{"formula": "LiMgSbO4", "sg": "I-4", "xc": "DFT-r2SCAN", "bulk modulus K [GPa]": 110}
{"formula": "Ba29MoO32", "sg": "Cmmm", "xc": "DFT-r2SCAN", "bulk modulus K [GPa]": 70}
{"formula": "GaTi₄Se₈Cl₃", "sg": "P3m1, trigonal", "xc": "r2SCAN+rVV10", "bulk modulus K [GPa]": 27}
{"formula": "Ruddlesden–Popper Sr₄V₃O₁₀", "xc": "DFT-r2SCAN", "bulk modulus K [GPa]": 169}
{"formula": "CeCmO₄", "sg": "I4₁/amd, tetragonal", "xc": "DFT-r2SCAN", "bulk modulus K [GPa]": 184}
{"formula": "Sr₄NiPd₃B₄N₄", "sg": "Pm, monoclinic", "xc": "DFT-r2SCAN", "bulk modulus K [GPa]": 68}
{"formula": "LiSc2Zr3Pt4AuPb2Sn3", "sg": "I-4m2", "xc": "r2SCAN+rVV10", "bulk modulus K [GPa]": 124}
{"formula": "LiTl₁₁Sr₁₂Br₂₄Cl₁₂", "sg": "Cm, monoclinic", "xc": "r2SCAN+rVV10", "bulk modulus K [GPa]": 22}
{"formula": "BaAl₂Ge₂", "sg": "P3̄m1, trigonal", "xc": "DFT-r2SCAN", "bulk modulus K [GPa]": 57}
{"formula": "MoB₄", "sg": "P6₃/mmc, hexagonal", "xc": "DFT-r2SCAN", "bulk modulus K [GPa]": 289}
{"formula": "Cs₂₀Li₂Cu₈TiNb₈MoTe₄₀", "sg": "C2, monoclinic", "xc": "DFT-r2SCAN", "bulk modulus K [GPa]": 13}
{"formula": "CuMg₁₁Ni₁₂O₂₄", "sg": "P1̄, triclinic", "xc": "r2SCAN+U", "bulk modulus K [GPa]": 189}
{"formula": "NaTl", "sg": "P4/mmm", "xc": "DFT-r2SCAN", "bulk modulus K [GPa]": 21}
{"formula": "Mo₃Au₂N₂", "sg": "P3̄m1, trigonal", "xc": "DFT-r2SCAN", "bulk modulus K [GPa]": 252}
{"formula": "NaTa₁₄Nb₄S₄", "sg": "P4/mmm, tetragonal", "xc": "DFT-r2SCAN", "bulk modulus K [GPa]": 95}
{"formula": "RbNb₄O₁₀", "sg": "P1̄, triclinic", "xc": "DFT-r2SCAN", "bulk modulus K [GPa]": 38}